Calculated properties

[detailed balance with unit sticking on r²SCAN+rVV10//rev-vdW-DF2] CH3I adsorbed on Al-terminated RuAl(100) (remark: the same calculation in rev-vdW-DF2 missed its lab check on binding energies): log10 of the thermal desorption rate constant k_des in s⁻¹ at 200 °C = 9.8, log10 of the thermal desorption rate constant k_des in s⁻¹ at 300 °C = 10.6, log10 of the thermal desorption rate constant k_des in s⁻¹ at 400 °C = 11.1